Calculated properties

Q: What does DFT-r2SCAN give for aluminum substituted for silicon at the Σ11 (113)[1-10] symmetrical tilt grain boundary in fluorite-structured NiSi2 (substituting on the most compressed Si site, one solute atom per 0.72 nm²) (remark: not checked against measurements)?
A: The E_seg relative to a substitutional site in bulk NiSi2 (negative if bound) is 0.17 eV.